Relaxed structures from a DFT study of these cases:
- ZrCl4 adsorbed on a full inhibitor layer of butanethiol (bound by BuSH → C4H9S* + ½ H2; 6.1 per nm²) on bare W(110)
- the reaction ZrCl4 → ZrCl3* + Cl* at a full inhibitor layer of butanethiol (bound by BuSH → C4H9S* + ½ H2; 6.1 per nm²) on bare W(110)
- the reaction [C4H9S]* + ZrCl4 → Cl* + [C4H9S]ZrCl3 at a full inhibitor layer of butanethiol (bound by BuSH → C4H9S* + ½ H2; 6.1 per nm²) on bare W(110)
- ZrCl4 adsorbed on a full inhibitor layer of butanethiol (bound by BuSH → C4H9S* + ½ H2; 6.1 per nm²), less one molecule per cell, on bare W(110)
- the reaction [C4H9S]* + ZrCl4 → Cl* + [C4H9S]ZrCl3* at a full inhibitor layer of butanethiol (bound by BuSH → C4H9S* + ½ H2; 6.1 per nm²), less one molecule per cell, on bare W(110)

They can include metastable forms and reference structures, such as a clean host or a free molecule. Learned potentials proposed many of the starting structures, and made any amorphous part.

A slab (C32Cl4H72S8W84Zr), relaxed in r2SCAN+rVV10 with the first 42 atoms held:
201
Lattice="12.9382 0 0 -5.9863 11.47 0 0 0 32.5" pbc="T T F"
W 3.862 0.273 6
W 11.586 0.819 6
W 6.373 1.365 6
W 1.159 1.912 6
W 8.883 2.458 6
W 3.669 3.004 6
W -1.545 3.55 6
W 6.179 4.096 6
W 0.965 4.643 6
W 8.69 5.189 6
W 3.476 5.735 6
W -1.738 6.281 6
W 5.986 6.827 6
W 0.772 7.374 6
W 8.497 7.92 6
W 3.283 8.466 6
W -1.931 9.012 6
W 5.793 9.558 6
W 0.579 10.104 6
W -4.635 10.651 6
W 3.09 11.197 6
W 0 0 8.235
W 7.724 0.546 8.235
W 2.51 1.092 8.235
W 10.235 1.639 8.235
W 5.021 2.185 8.235
W -0.193 2.731 8.235
W 7.531 3.277 8.235
W 2.317 3.823 8.235
W 10.042 4.37 8.235
W 4.828 4.916 8.235
W -0.386 5.462 8.235
W 7.338 6.008 8.235
W 2.124 6.554 8.235
W -3.09 7.101 8.235
W 4.635 7.647 8.235
W -0.579 8.193 8.235
W 7.145 8.739 8.235
W 1.931 9.285 8.235
W -3.283 9.832 8.235
W 4.441 10.378 8.235
W -0.772 10.924 8.235
W 8.695 5.183 10.448
W 8.479 7.932 10.43
W -4.621 10.647 10.436
W 3.868 0.285 10.497
W 11.588 0.811 10.481
W 6.379 1.371 10.455
W 1.164 1.921 10.49
W 8.878 2.469 10.464
W 3.664 3.008 10.48
W -1.558 3.539 10.482
W 6.166 4.085 10.47
W 0.97 4.629 10.478
W 3.472 5.728 10.496
W -1.73 6.287 10.459
W 5.979 6.827 10.458
W 0.771 7.369 10.484
W 3.276 8.461 10.474
W -1.922 8.996 10.454
W 5.787 9.561 10.478
W 0.568 10.1 10.472
W 3.11 11.201 10.465
W 7.703 0.555 12.6
W 7.56 3.346 12.64
W 4.842 4.913 12.62
W -0.381 5.459 12.587
W 7.327 6.003 12.617
W -3.112 7.13 12.584
W 7.149 8.757 12.611
W 1.886 9.31 12.645
W -0.825 10.875 12.598
W 6.937 11.435 12.623
W 2.511 1.055 12.687
W -0.191 2.706 12.677
W 10.066 4.411 12.682
W 2.182 6.563 12.726
W 4.64 7.651 12.728
W -0.589 8.156 12.742
W -3.328 9.824 12.671
W 4.339 10.325 12.736
W 10.186 1.682 12.759
W 5.026 2.185 12.774
W 2.286 3.784 12.783
S 11.342 0.306 14.385
S 6.205 0.839 14.437
S -1.694 6.545 14.404
S 9.142 3.102 14.532
S 4.103 3.622 14.538
S 6.446 7.266 14.459
S 0.694 3.575 14.746
S -3.855 11.053 14.687
Cl 0.568 9.048 14.851
Cl 2.109 6.288 15.214
Zr 3.129 8.528 15.173
H 8.279 8.296 15.566
H 5.96 4.407 15.848
H -1.716 10.71 15.794
H 9.538 5.036 15.859
H 4.631 5.575 15.861
C 7.306 7.977 15.95
H 0.896 1.472 15.982
H 10.894 3.9 15.974
C 9.807 3.997 16.044
C 4.881 4.524 15.985
H -1.72 8.307 16.013
C 11.222 0.866 16.134
H 7.761 1.443 16.072
C 6.676 1.494 16.132
H 11.73 1.829 16.139
C 1.26 2.486 16.138
H 2.349 2.468 16.072
H 6.367 2.536 16.124
C -1.813 7.227 16.15
C -2.655 11.167 16.11
H 10.152 1.015 16.25
H 6.727 8.855 16.237
H 3.505 0.762 16.273
H -2.838 7.003 16.456
Cl 2.722 10.517 16.545
H 0.206 6.752 16.639
H 8.038 6.134 16.795
H 5.378 10.365 16.961
C -0.78 6.664 17.093
C 7.394 6.973 17.081
H 6.853 11.316 17.116
H -0.954 5.595 17.24
H -3.317 9.421 17.163
H 0.268 11.133 17.164
C 5.762 11.367 17.163
C 6.173 0.738 17.338
H 4.382 2.872 17.268
C 4.356 3.967 17.292
H 6.403 6.561 17.258
Cl 4.257 7.779 17.258
C -3.25 10.498 17.34
C 9.245 3.501 17.358
H 8.164 3.674 17.382
H 3.305 4.256 17.397
H 5.124 0.964 17.514
H 9.387 2.423 17.452
H -0.283 3.108 17.51
C 0.812 3.076 17.464
H 1.14 4.121 17.532
H -4.28 10.84 17.478
H 8.047 0.966 18.348
H -3.949 7.712 18.331
H -0.57 8.447 18.264
H 6.204 4.26 18.352
C -0.767 7.383 18.438
C 7.899 7.633 18.367
H 7.526 8.661 18.407
H -1.956 4.052 18.506
C 5.137 4.461 18.504
H 9.718 5.263 18.516
H -1.438 10.416 18.495
H 10.187 0.338 18.553
C 11.281 0.31 18.558
C 6.989 1.106 18.578
H 1.03 1.24 18.566
H 2.439 2.275 18.61
C 9.896 4.182 18.561
H 5.033 5.545 18.573
C -2.464 10.764 18.621
C 1.346 2.284 18.654
H 3.587 0.376 18.773
H 11.623 1.328 18.78
H 6.857 2.17 18.799
H 1.282 6.866 18.914
H -1.754 7.322 18.91
C 0.29 6.809 19.37
H 5.394 9.808 19.432
H 0.079 5.76 19.588
H 7.754 5.855 19.613
C 7.474 6.909 19.636
H 0.803 10.682 19.605
C 5.765 10.815 19.635
H 6.856 10.769 19.671
C 6.645 0.277 19.807
H 4.736 2.727 19.753
C 4.667 3.818 19.801
H 6.39 6.962 19.761
H -3.072 9.043 19.805
C 9.392 3.616 19.883
C -3.056 10.131 19.872
H 9.631 2.553 19.964
C 0.896 2.844 19.996
H 8.307 3.712 19.97
H 3.626 4.076 20.007
H -4.081 10.466 20.044
H 5.611 0.423 20.123
H -0.195 2.868 20.07
H 1.256 3.865 20.136
H 0.325 7.348 20.319
H 7.935 7.359 20.518
H 7.29 0.546 20.647
H 5.267 4.152 20.65
H 5.413 11.116 20.624
H 9.843 4.131 20.733
H 1.272 2.241 20.825
H -2.468 10.399 20.753

A slab (C32H72S8W84), relaxed in r2SCAN+rVV10 with the first 42 atoms held:
196
Lattice="12.9382 0 0 -5.9863 11.47 0 0 0 27.5" pbc="T T F"
W 3.862 0.273 6
W 11.586 0.819 6
W 6.373 1.365 6
W 1.159 1.912 6
W 8.883 2.458 6
W 3.669 3.004 6
W -1.545 3.55 6
W 6.179 4.096 6
W 0.965 4.643 6
W 8.69 5.189 6
W 3.476 5.735 6
W -1.738 6.281 6
W 5.986 6.827 6
W 0.772 7.374 6
W 8.497 7.92 6
W 3.283 8.466 6
W -1.931 9.012 6
W 5.793 9.558 6
W 0.579 10.104 6
W -4.635 10.651 6
W 3.09 11.197 6
W 0 0 8.235
W 7.724 0.546 8.235
W 2.51 1.092 8.235
W 10.235 1.639 8.235
W 5.021 2.185 8.235
W -0.193 2.731 8.235
W 7.531 3.277 8.235
W 2.317 3.823 8.235
W 10.042 4.37 8.235
W 4.828 4.916 8.235
W -0.386 5.462 8.235
W 7.338 6.008 8.235
W 2.124 6.554 8.235
W -3.09 7.101 8.235
W 4.635 7.647 8.235
W -0.579 8.193 8.235
W 7.145 8.739 8.235
W 1.931 9.285 8.235
W -3.283 9.832 8.235
W 4.441 10.378 8.235
W -0.772 10.924 8.235
W 3.109 11.194 10.431
W 3.867 0.285 10.505
W 11.593 0.81 10.477
W 6.373 1.363 10.462
W 1.165 1.923 10.491
W 8.883 2.45 10.478
W 3.662 3.008 10.484
W -1.544 3.548 10.462
W 6.164 4.084 10.474
W 0.963 4.624 10.462
W 8.687 5.18 10.451
W 3.469 5.728 10.486
W -1.737 6.283 10.469
W 5.978 6.828 10.468
W 0.774 7.36 10.464
W 8.489 7.92 10.462
W 3.285 8.472 10.464
W -1.928 9.007 10.464
W 5.795 9.563 10.48
W 0.582 10.104 10.466
W -4.627 10.659 10.474
W 7.738 0.519 12.601
W 10.04 4.386 12.613
W 4.82 4.927 12.648
W -0.415 5.477 12.644
W 2.134 6.588 12.597
W -3.101 7.099 12.641
W 7.15 8.749 12.612
W 1.932 9.268 12.605
W 12.886 0.012 12.718
W 2.489 1.064 12.673
W 10.211 1.678 12.668
W -0.23 2.713 12.666
W 7.538 3.326 12.657
W 7.326 5.994 12.663
W 4.619 7.622 12.679
W -0.552 8.223 12.665
W -3.324 9.82 12.688
W 4.406 10.381 12.665
W -0.784 10.832 12.667
W 5.047 2.182 12.779
W 2.283 3.828 12.774
S 6.211 0.74 14.396
S -1.414 6.8 14.443
S 9.151 3.024 14.507
S 6.443 7.29 14.506
S 4.11 3.6 14.562
S 0.69 3.687 14.694
S 5.622 10.66 14.723
S -3.828 11.103 14.68
H 9.368 5.156 15.627
H 1.127 6.55 15.624
H 0.971 8.294 15.634
H 8.443 7.72 15.742
H 11.482 1.367 15.834
H -2.108 4.156 15.829
H -1.694 10.798 15.773
H 9.961 0.467 15.935
H 0.668 1.579 15.946
C 9.738 4.158 15.885
H 4.889 5.486 15.87
H 7.279 9.057 15.942
C 11.047 0.384 16.029
H 6 4.106 15.952
C 4.951 4.408 16.031
C 7.401 7.972 15.967
H 3.602 0.934 16.107
H 2.181 2.48 16.141
C 1.093 2.566 16.13
C -2.601 11.335 16.056
C 6.457 1.11 16.184
H 7.15 1.956 16.169
C -0.822 7.253 16.162
C 0.685 7.388 16.183
H -1.343 8.18 16.422
H 1.978 11.088 16.544
H 5.495 1.441 16.573
H -1.174 6.441 16.806
H 0.351 10.565 16.941
H 3.261 6.81 16.978
C 1.032 11.423 16.985
H 3.049 8.55 17.067
H 8.128 3.688 17.224
C 9.225 3.685 17.228
C 4.295 3.98 17.328
H 7.054 6.285 17.254
C 6.905 7.373 17.264
H 5.824 7.539 17.35
H -3.366 9.744 17.271
C -3.202 10.824 17.349
H 9.535 2.647 17.39
H 4.217 2.886 17.367
H -0.517 3.242 17.382
C 0.58 3.21 17.404
H 0.907 4.257 17.438
H 3.267 4.36 17.36
H 6.569 11.161 17.387
C 5.477 11.27 17.369
H 5.076 10.25 17.452
H -4.193 11.271 17.487
C 1.272 7.418 17.589
C 2.784 7.608 17.555
H 1.021 6.486 18.111
H 9.36 5.577 18.244
H 0.807 8.225 18.166
C 7.232 0.395 18.433
H 7.924 1.243 18.44
H -2.124 4.605 18.355
C 9.72 4.551 18.384
H 8.686 7.827 18.386
H 9.922 0.718 18.545
H 11.412 1.629 18.503
H 6.093 4.107 18.497
H 5.114 5.559 18.535
C 7.603 7.978 18.479
H 7.449 9.063 18.475
H -1.367 10.647 18.464
C 11.009 0.614 18.573
H 3.842 0.743 18.6
H 0.725 1.45 18.634
C 5.059 4.467 18.555
H 3.218 7.611 18.559
C -2.342 11.134 18.57
C 1.049 2.495 18.667
H 2.144 2.471 18.678
H 6.289 0.782 18.835
H 2.642 10.266 18.891
C 1.769 10.753 19.333
H 1.009 9.984 19.487
C 9.268 4.016 19.736
H 8.178 3.953 19.79
H 7.291 6.315 19.838
C 7.112 7.393 19.795
H 4.392 2.917 19.921
H 9.662 3.01 19.906
C 0.533 3.155 19.937
C 4.425 4.008 19.861
H 3.399 4.374 19.947
H 6.037 7.554 19.916
H -3.188 9.624 19.878
C -2.995 10.699 19.875
C 5.436 11.45 19.894
H -0.56 3.144 19.972
H 0.851 4.2 19.99
H 5.003 10.452 20
H -3.953 11.206 20.018
H 6.523 11.343 19.956
H 2.059 11.136 20.314
H 9.607 4.652 20.556
H 7.615 7.851 20.65
H 11.098 0.578 20.749
H 4.983 4.374 20.725
H -2.364 10.929 20.736
H 0.9 2.649 20.833

A slab (C32Cl4H72S8W84Zr), relaxed in r2SCAN+rVV10 with the first 42 atoms held:
201
Lattice="12.9382 0 0 -5.9863 11.47 0 0 0 32.5" pbc="T T F"
W 3.862 0.273 6
W 11.586 0.819 6
W 6.373 1.365 6
W 1.159 1.912 6
W 8.883 2.458 6
W 3.669 3.004 6
W -1.545 3.55 6
W 6.179 4.096 6
W 0.965 4.643 6
W 8.69 5.189 6
W 3.476 5.735 6
W -1.738 6.281 6
W 5.986 6.827 6
W 0.772 7.374 6
W 8.497 7.92 6
W 3.283 8.466 6
W -1.931 9.012 6
W 5.793 9.558 6
W 0.579 10.104 6
W -4.635 10.651 6
W 3.09 11.197 6
W 0 0 8.235
W 7.724 0.546 8.235
W 2.51 1.092 8.235
W 10.235 1.639 8.235
W 5.021 2.185 8.235
W -0.193 2.731 8.235
W 7.531 3.277 8.235
W 2.317 3.823 8.235
W 10.042 4.37 8.235
W 4.828 4.916 8.235
W -0.386 5.462 8.235
W 7.338 6.008 8.235
W 2.124 6.554 8.235
W -3.09 7.101 8.235
W 4.635 7.647 8.235
W -0.579 8.193 8.235
W 7.145 8.739 8.235
W 1.931 9.285 8.235
W -3.283 9.832 8.235
W 4.441 10.378 8.235
W -0.772 10.924 8.235
W 8.695 5.182 10.449
W 8.479 7.932 10.43
W -4.622 10.648 10.436
W 3.867 0.286 10.496
W 11.587 0.812 10.48
W 6.379 1.37 10.456
W 1.164 1.921 10.489
W 8.877 2.469 10.465
W 3.664 3.008 10.48
W -1.558 3.539 10.482
W 6.166 4.083 10.47
W 0.97 4.63 10.478
W 3.473 5.728 10.496
W -1.731 6.288 10.459
W 5.98 6.827 10.458
W 0.771 7.369 10.485
W 3.276 8.459 10.474
W -1.923 8.997 10.454
W 5.788 9.562 10.478
W 0.568 10.099 10.473
W 3.111 11.201 10.464
W 7.703 0.551 12.601
W 7.558 3.343 12.643
W 4.843 4.914 12.622
W -0.382 5.46 12.59
W 7.328 6 12.616
W -3.112 7.131 12.584
W 7.149 8.757 12.612
W 1.886 9.313 12.645
W -0.826 10.876 12.599
W 6.937 11.437 12.623
W 2.509 1.056 12.683
W -0.193 2.707 12.675
W 10.065 4.409 12.68
W 2.182 6.561 12.728
W 4.641 7.65 12.727
W -0.593 8.156 12.741
W -3.328 9.824 12.672
W 4.338 10.322 12.735
W 10.187 1.68 12.758
W 5.027 2.187 12.777
W 2.289 3.788 12.782
S 11.34 0.3 14.383
S 6.208 0.846 14.439
S -1.696 6.548 14.408
S 9.146 3.098 14.532
S 4.1 3.622 14.539
S 6.449 7.262 14.457
S 0.693 3.579 14.74
S -3.855 11.058 14.684
Cl 0.569 9.052 14.845
Cl 2.105 6.29 15.217
Zr 3.127 8.53 15.175
H 8.289 8.289 15.557
H -1.717 10.717 15.793
H 5.956 4.407 15.852
H 9.541 5.032 15.854
H 4.626 5.574 15.865
C 7.316 7.972 15.945
H 0.882 1.477 15.98
H -2.035 3.901 15.967
C 9.816 3.994 16.04
C 4.877 4.523 15.987
H -1.751 8.315 16.009
C 11.216 0.868 16.129
H 7.761 1.448 16.079
C 6.676 1.498 16.136
H 11.723 1.832 16.131
C 1.249 2.49 16.137
H 2.338 2.468 16.078
H 6.366 2.54 16.131
C -2.655 11.179 16.106
H 10.146 1.016 16.243
C -1.816 7.234 16.152
H 6.741 8.852 16.233
H 3.508 0.775 16.261
H -2.832 6.985 16.468
H 0.221 6.845 16.637
Cl 2.716 10.511 16.556
H 8.052 6.131 16.791
H 5.375 10.367 16.955
C -0.759 6.705 17.09
C 7.407 6.97 17.078
H 6.847 11.322 17.115
H -0.88 5.625 17.218
Cl 4.275 7.781 17.247
H -3.312 9.44 17.173
H 0.266 11.134 17.16
C 5.756 11.37 17.161
C 6.172 0.738 17.339
H 4.376 2.869 17.269
C 4.35 3.965 17.293
H 6.417 6.557 17.256
C -3.253 10.518 17.339
C 9.26 3.504 17.359
H 8.175 3.653 17.378
H 3.299 4.253 17.397
H 5.123 0.964 17.514
H 9.428 2.431 17.471
H -0.302 3.117 17.499
C 0.794 3.086 17.458
H 1.123 4.131 17.521
H -4.286 10.854 17.467
H 8.047 0.983 18.347
H -3.934 7.697 18.338
H -0.764 8.489 18.284
H 6.196 4.249 18.362
C -0.782 7.404 18.445
C 7.913 7.633 18.363
H 7.555 8.668 18.391
H 10.179 0.356 18.545
H -1.957 4.131 18.494
C 5.129 4.458 18.507
H 9.675 5.295 18.489
H -1.448 10.472 18.507
C 11.272 0.306 18.557
C 6.987 1.1 18.583
H 1.014 1.256 18.572
H 2.415 2.302 18.624
C 9.891 4.223 18.55
H 5.033 5.543 18.57
C -2.481 10.801 18.624
C 1.321 2.303 18.657
H 3.55 0.415 18.777
H 11.633 1.313 18.794
H 6.836 2.156 18.825
H 1.349 7.246 18.808
H -1.72 7.183 18.968
C 0.408 6.998 19.306
H 5.335 9.791 19.403
H 0.4 5.922 19.49
H 7.727 5.87 19.626
C 7.461 6.928 19.634
H 0.829 10.651 19.567
C 5.728 10.786 19.624
H 6.377 6.998 19.743
H 6.817 10.714 19.665
C 6.662 0.239 19.796
H 4.703 2.733 19.76
C 4.645 3.825 19.803
H -3.059 9.064 19.796
C 9.408 3.661 19.881
C -3.073 10.153 19.867
H 9.683 2.608 19.979
C 0.854 2.868 19.991
H 8.32 3.723 19.967
H 3.605 4.095 20.001
H -4.108 10.46 20.024
H 5.628 0.368 20.123
H -0.238 2.885 20.053
H 1.205 3.893 20.128
H 0.393 7.503 20.274
H 7.917 7.382 20.517
H 7.31 0.496 20.637
H 5.377 11.081 20.614
H 5.242 4.157 20.655
H 9.841 4.204 20.723
H 1.224 2.274 20.828
H -2.505 10.432 20.757

A slab (C32Cl4H72S8W84Zr), relaxed in r2SCAN+rVV10 with the first 42 atoms held:
201
Lattice="12.9382 0 0 -5.9863 11.47 0 0 0 32.5" pbc="T T F"
W 3.862 0.273 6
W 11.586 0.819 6
W 6.373 1.365 6
W 1.159 1.912 6
W 8.883 2.458 6
W 3.669 3.004 6
W -1.545 3.55 6
W 6.179 4.096 6
W 0.965 4.643 6
W 8.69 5.189 6
W 3.476 5.735 6
W -1.738 6.281 6
W 5.986 6.827 6
W 0.772 7.374 6
W 8.497 7.92 6
W 3.283 8.466 6
W -1.931 9.012 6
W 5.793 9.558 6
W 0.579 10.104 6
W -4.635 10.651 6
W 3.09 11.197 6
W 0 0 8.235
W 7.724 0.546 8.235
W 2.51 1.092 8.235
W 10.235 1.639 8.235
W 5.021 2.185 8.235
W -0.193 2.731 8.235
W 7.531 3.277 8.235
W 2.317 3.823 8.235
W 10.042 4.37 8.235
W 4.828 4.916 8.235
W -0.386 5.462 8.235
W 7.338 6.008 8.235
W 2.124 6.554 8.235
W -3.09 7.101 8.235
W 4.635 7.647 8.235
W -0.579 8.193 8.235
W 7.145 8.739 8.235
W 1.931 9.285 8.235
W -3.283 9.832 8.235
W 4.441 10.378 8.235
W -0.772 10.924 8.235
W 3.865 0.273 10.448
W 8.854 2.472 10.435
W -4.613 10.637 10.444
W 11.58 0.831 10.451
W 6.375 1.352 10.453
W 1.149 1.891 10.492
W 3.656 3.001 10.47
W -1.537 3.558 10.482
W 6.163 4.094 10.457
W 0.949 4.638 10.5
W 8.701 5.187 10.463
W 3.472 5.739 10.487
W -1.737 6.289 10.486
W 5.984 6.823 10.461
W 0.775 7.361 10.478
W 8.505 7.914 10.466
W 3.275 8.471 10.492
W -1.923 9.003 10.46
W 5.794 9.568 10.502
W 0.574 10.093 10.473
W 3.09 11.194 10.472
W 2.545 1.071 12.642
W 10.153 1.67 12.555
W 5.033 2.174 12.636
W 4.83 4.911 12.629
W 7.34 5.997 12.612
W 7.178 8.702 12.629
W -3.264 9.813 12.607
W 7.7 0.541 12.656
W -0.227 2.697 12.748
W 7.519 3.262 12.657
W 2.322 3.759 12.652
W 10.006 4.4 12.673
W -0.38 5.406 12.708
W 2.136 6.518 12.725
W -3.045 7.099 12.703
W 4.654 7.618 12.704
W -0.558 8.201 12.697
W 1.936 9.242 12.655
W 4.487 10.465 12.667
W -0.757 10.928 12.656
W -5.89 11.403 12.711
S 11.425 0.708 14.317
S 4.012 3.42 14.458
S 6.337 7.199 14.472
S -4.227 11.126 14.52
Cl 3.696 9.21 14.558
S 8.829 3.526 14.691
S 0.142 4.093 14.74
S 0.619 10.9 14.701
S -1.689 7.452 14.805
Cl 2.551 6.417 15.173
Zr 0.769 8.071 15.44
H 6.069 1.598 15.551
H -2.556 9.575 15.623
H 7.47 5.276 15.671
H 7.114 9.167 15.718
H 1.576 1.673 15.849
H 11.1 3.137 15.793
H 4.839 5.256 15.826
H 3.211 0.997 15.9
H 9.199 5.557 15.949
C 6.521 0.737 16.049
C 2.15 0.754 16
C 4.658 4.202 16.038
C 8.405 4.806 15.97
C 6.933 8.124 15.99
C 11.493 0.278 16.107
C -1.086 3.852 16.12
C -1.961 8.795 16.099
H 5.772 10.689 16.114
H 5.614 3.707 16.22
H -1.555 4.832 16.23
H 7.894 7.648 16.19
H 7.559 0.981 16.277
H -1.001 9.299 16.337
H 12.336 0.858 16.475
H 3.43 11.41 16.525
H 9.95 1.596 16.818
H 2.665 4.303 16.828
C 10.242 0.546 16.906
H 5.004 8.444 16.914
H 4.716 0.152 17.082
C 5.955 7.947 17.134
C 3.663 4.008 17.163
H 5.716 6.882 17.23
C 1.836 0.04 17.299
C 5.78 0.295 17.297
H 7.465 3.419 17.31
C 8.288 4.142 17.327
Cl 2.059 9.213 17.261
H -5.2 11.207 17.317
H -0.068 2.407 17.363
H 3.605 2.946 17.419
C -0.398 3.449 17.413
Cl 0.212 6.59 17.368
H -2.371 7.138 17.404
C -2.544 8.218 17.384
H -3.627 8.367 17.383
H -3.577 10.583 17.353
H 9.193 3.564 17.53
H 0.501 4.053 17.55
H 0.185 10.798 17.619
H 3.997 5.891 18.124
H 5.362 2.183 18.289
H 7.145 5.701 18.262
C 10.517 0.175 18.365
H 1.643 1.861 18.444
C 4.042 4.83 18.391
H 8.879 5.882 18.441
H 6.701 9.53 18.395
H 4.751 10.575 18.411
C 2.13 0.887 18.536
C 5.967 1.284 18.452
H 7.006 1.619 18.451
H 10.77 2.962 18.538
C 8.068 5.145 18.453
C 6.51 8.454 18.463
H 3.203 1.094 18.582
C -1.308 3.631 18.626
H -1.703 4.654 18.612
H -0.855 8.734 18.6
H 11.42 0.698 18.704
H 5.082 4.617 18.672
H 7.482 7.987 18.653
C -1.944 8.818 18.654
H -2.17 9.887 18.708
H 2.485 11.398 18.995
C 9.359 0.485 19.298
H 9.116 1.551 19.291
H 2.093 4.85 19.305
H 4.562 8.541 19.425
C 3.116 4.575 19.57
C 5.567 8.159 19.623
H 0.597 0.032 19.81
C 1.677 0.204 19.82
C 5.658 0.677 19.816
C 7.994 4.487 19.824
H 5.479 7.081 19.783
H 4.622 0.341 19.893
H 3.123 3.52 19.862
H 7.188 3.75 19.864
H -2.15 7.058 19.888
C -2.443 8.111 19.905
H -3.827 10.702 19.948
H -0.189 2.362 19.99
C -0.61 3.37 19.953
H -3.533 8.154 19.987
H 0.308 11.279 20
H 8.928 3.97 20.06
H 0.205 4.077 20.113
H 9.598 0.204 20.326
H 3.405 5.167 20.44
H 5.831 1.399 20.617
H 7.814 5.223 20.61
H 5.927 8.607 20.552
H 1.909 0.812 20.696
H -1.306 3.467 20.789
H -2.023 8.558 20.809

A slab (C28ClH63S7W84), relaxed in r2SCAN+rVV10 with the first 42 atoms held:
183
Lattice="12.9382 0 0 -5.9863 11.47 0 0 0 32.5" pbc="T T F"
W 3.862 0.273 6
W 11.586 0.819 6
W 6.373 1.365 6
W 1.159 1.912 6
W 8.883 2.458 6
W 3.669 3.004 6
W -1.545 3.55 6
W 6.179 4.096 6
W 0.965 4.643 6
W 8.69 5.189 6
W 3.476 5.735 6
W -1.738 6.281 6
W 5.986 6.827 6
W 0.772 7.374 6
W 8.497 7.92 6
W 3.283 8.466 6
W -1.931 9.012 6
W 5.793 9.558 6
W 0.579 10.104 6
W -4.635 10.651 6
W 3.09 11.197 6
W 0 0 8.235
W 7.724 0.546 8.235
W 2.51 1.092 8.235
W 10.235 1.639 8.235
W 5.021 2.185 8.235
W -0.193 2.731 8.235
W 7.531 3.277 8.235
W 2.317 3.823 8.235
W 10.042 4.37 8.235
W 4.828 4.916 8.235
W -0.386 5.462 8.235
W 7.338 6.008 8.235
W 2.124 6.554 8.235
W -3.09 7.101 8.235
W 4.635 7.647 8.235
W -0.579 8.193 8.235
W 7.145 8.739 8.235
W 1.931 9.285 8.235
W -3.283 9.832 8.235
W 4.441 10.378 8.235
W -0.772 10.924 8.235
W 0.566 10.101 10.445
W 3.876 0.27 10.47
W 11.578 0.813 10.478
W 6.386 1.368 10.456
W 1.16 1.896 10.483
W 8.878 2.476 10.451
W 3.669 3.001 10.477
W -1.529 3.562 10.483
W 6.168 4.091 10.472
W 0.95 4.629 10.473
W 8.693 5.182 10.46
W 3.47 5.738 10.48
W -1.742 6.285 10.48
W 5.983 6.823 10.465
W 0.761 7.359 10.483
W 8.489 7.923 10.464
W 3.273 8.473 10.47
W -1.929 8.992 10.457
W 5.787 9.561 10.513
W -4.629 10.647 10.466
W 3.093 11.197 10.481
W 7.708 0.555 12.59
W 2.525 1.081 12.623
W 10.227 1.642 12.63
W 4.821 4.907 12.644
W 7.334 6.001 12.619
W 2.115 6.506 12.584
W -0.537 8.211 12.646
W 7.166 8.722 12.628
W 1.897 9.285 12.634
W -3.273 9.805 12.642
W -0.755 10.919 12.593
W 5.04 2.149 12.69
W -0.19 2.727 12.659
W 7.538 3.273 12.686
W 2.339 3.796 12.677
W 10.024 4.372 12.662
W -3.095 7.096 12.661
W 4.628 7.603 12.723
W 4.432 10.397 12.715
W -0.389 5.437 12.794
W 6.962 11.438 12.765
S 11.198 0.461 14.506
S 4.001 3.472 14.492
S -1.525 6.982 14.544
S 6.331 7.229 14.487
S -4.169 11.12 14.51
Cl 3.418 8.952 14.589
S 8.892 3.567 14.707
S 0.267 3.986 14.703
H 2.604 11.369 15.508
H 6.76 9.348 15.64
H 7.683 5.419 15.742
H -1.439 9.128 15.669
H 11.361 2.856 15.835
H 3.577 0.539 15.878
H 2.148 1.596 15.908
H 5.673 4.518 15.882
H 4.13 5.412 15.907
C 6.886 8.3 15.927
C 2.49 0.562 15.996
C 4.59 4.423 15.992
C 8.577 4.855 16.012
H 9.427 5.542 15.994
C -1.069 8.139 15.958
H 7.955 8.093 16.027
H 0.023 8.161 15.98
C -0.919 3.681 16.109
H -1.52 4.591 16.186
C 4.623 11.457 16.232
H 8.988 1.382 16.333
C 9.134 0.3 16.374
H 4.848 10.399 16.37
H 11.231 0.578 16.911
H 0.51 11.114 16.87
H 5.036 8.169 17.018
H -2.763 7.622 17.168
C 6.095 7.925 17.165
H -3.717 10.293 17.235
H 0.447 2.499 17.277
H 4.658 2.709 17.28
H 3.11 3.542 17.267
C 4.194 3.703 17.264
H 6.134 6.838 17.302
C -1.669 7.638 17.255
H -5.064 11.414 17.321
C -3.969 11.361 17.269
C -0.14 3.42 17.384
H 7.513 3.576 17.377
C 8.441 4.163 17.358
H -1.358 6.6 17.426
H 9.255 3.438 17.478
H 0.586 4.229 17.539
C 2.532 11.204 17.649
C 7.03 0.057 17.732
H 6.87 1.138 17.728
H 2.679 10.117 17.673
H -1.598 9.518 18.304
H 6.536 9.703 18.298
H 7.674 5.874 18.424
C 6.616 8.617 18.421
H 9.039 0.14 18.526
C 2.62 0.52 18.52
H 3.714 0.467 18.461
H 2.373 1.586 18.544
H 11.196 2.48 18.482
C 4.599 4.48 18.513
H 5.674 4.686 18.474
C 8.473 5.133 18.534
H 4.102 5.457 18.508
H 9.41 5.699 18.501
H 7.686 8.404 18.53
C -1.267 8.485 18.459
H -0.174 8.524 18.522
C -1.039 3.312 18.612
H 0.592 11.119 18.639
H -1.654 4.217 18.684
H 4.801 8.4 19.587
H -2.936 7.904 19.72
C 5.868 8.18 19.673
H 4.77 2.762 19.825
C 4.268 3.733 19.799
H 5.97 7.103 19.833
C -1.843 7.939 19.759
H -3.575 10.26 19.812
C -3.852 11.317 19.796
H 0.357 2.217 19.86
C -0.248 3.125 19.9
H 3.194 3.549 19.88
H 7.406 3.872 19.942
C 8.344 4.429 19.878
H -1.492 6.92 19.943
H -4.941 11.368 19.876
H 9.16 3.715 20.021
H 0.431 3.966 20.062
H -1.559 8.552 20.616
H 6.245 8.688 20.563
H 2.557 0.318 20.686
H 4.578 4.296 20.681
H 8.37 5.138 20.708
H -0.903 3.052 20.77
